Simulation summary

Task: estimate the DFT (r2SCAN) result for NbVFe2 [P4/mmm].
Answer: modulus of the vanadium nuclear quadrupole coupling e²Qq/h 0.078 MHz, highest V NQR frequency 0.017 MHz, iron electric field gradient (Vzz) -0.64 ×10²¹ V/m² and asymmetry parameter η of the Fe EFG tensor 0.00

Task: estimate the DFT (r2SCAN) result for orthorhombic MgZnO2 [Pna2_1].
Answer: modulus of the zinc nuclear quadrupole coupling e²Qq/h 2.32 MHz and highest Zn NQR frequency 0.664 MHz

Q: What does DFT (r2SCAN) give for Zr3PdPt2ZnAl2 [Amm2]?
A: The modulus of the zinc nuclear quadrupole coupling e²Qq/h is 5.59 MHz, the highest Zn NQR frequency is 1.53 MHz, the aluminum electric field gradient (Vzz) is 0.75 ×10²¹ V/m², the asymmetry parameter η of the Al EFG tensor is 0.62, the modulus of the aluminum nuclear quadrupole coupling e²Qq/h is 2.67 MHz and the highest Al NQR frequency is 0.753 MHz.

Q: What does DFT (r2SCAN) give for HfMo2 [I4/mmm]?
A: The modulus of the molybdenum nuclear quadrupole coupling e²Qq/h is 1.33 MHz and the highest Mo NQR frequency is 0.398 MHz.

Q: What does DFT (r2SCAN) give for Ti2CuIn [P4/mmm]?
A: The modulus of the copper nuclear quadrupole coupling e²Qq/h is 23.0 MHz, the highest Cu NQR frequency is 11.5 MHz, the indium electric field gradient (Vzz) is -12.5 ×10²¹ V/m², the asymmetry parameter η of the In EFG tensor is 0.00, the modulus of the indium nuclear quadrupole coupling e²Qq/h is 234 MHz and the highest In NQR frequency is 39.0 MHz.

Q: What does DFT (r2SCAN) give for tetragonal NbNiRhZn [I-4m2]?
A: The modulus of the nickel nuclear quadrupole coupling e²Qq/h is 15.6 MHz, the highest Ni NQR frequency is 7.81 MHz, the rhodium electric field gradient (Vzz) is -3.68 ×10²¹ V/m², the asymmetry parameter η of the Rh EFG tensor is 0.00, the zinc electric field gradient (Vzz) is 0.87 ×10²¹ V/m² and the asymmetry parameter η of the Zn EFG tensor is 0.00.

Task: estimate the r2SCAN+rVV10 result for orthorhombic Ba2GaSbS5 [Cmc2_1].
Answer: modulus of the antimony nuclear quadrupole coupling e²Qq/h 239 MHz and highest Sb NQR frequency 71.8 MHz

Q: What does DFT (r2SCAN) give for BaLa3(BO3)4 [R32]?
A: The modulus of the lanthanum nuclear quadrupole coupling e²Qq/h is 48.6 MHz and the highest La NQR frequency is 10.4 MHz.